The (1 0 3) facet of tetragonal FeCo2 (space group P4/mmm) was studied in RPBE, where its surface energy σ equals 2.0 J/m2.
triclinic Cu20O8(AsO4)7(PO4) (space group P1) was studied in r2SCAN+U, where its largest local moment equals 0.71 μB, its μ_0M equals 0.00 T and its magnetic energy difference ΔE = E_other − E_FM (lowest-energy other order) equals -9 meV per magnetic atom.